Simulation summary

ωB97X-D3(BJ) predicts that the transition state of the gas-phase silylation WH2Cp2 + SiH4 → WH2(SiH3)Cp + CpH (triplet path) has a net spin population on the first reactant's atoms of 1.92.
ωB97X-D3(BJ) gives an intermediate in the gas-phase ligand metathesis MoCl₄ + BH₃ → MoHCl₃ + BH₂Cl (spin multiplicity 3, containing both old and new bonds) a net spin population on the first reactant's atoms of 1.96.
ωB97X-D3(BJ) predicts that the post-reaction complex for the gas-phase ligand metathesis IrF₆ + Al(CH₃)₃ → Ir(CH₃)F₅ + Al(CH₃)₂F (S = 3/2) has a net spin population on the first reactant's atoms of 2.03.
ωB97X-D3(BJ) gives the gas-phase TS connecting the reactants HfI₄ and Si(NH₂)₃ with the products HfI₃ and SiI(NH₂)₃ (doublet path; second reactant: a molecular model of a K centre, which is a threefold Si with an unpaired electron; surface modeled: silicon nitride) (remark: another of the model's groups binds in the highest saddle, which may lie too low) a net spin population on the first reactant's atoms of 0.75.
ωB97X-D3(BJ) predicts that the reactant complex (RC) for the abstraction SiH₃N(CH₃)₂(g) + Cl(g) → SiH₃N(CH₂)(CH₃)(g) + HCl(g) (multiplicity = 2) has a net spin population on the first reactant's atoms of 0.48.
ωB97X-D3(BJ) gives the reactant complex of the gas-phase reaction MoH2Cp2 + Si(NH2)3 → MoHCp2 + SiH(NH2)3 (doublet; second reactant: a molecular model of a K centre, which is a threefold Si with an unpaired electron; surface modeled: silicon nitride) a net spin population on the first reactant's atoms of 0.97.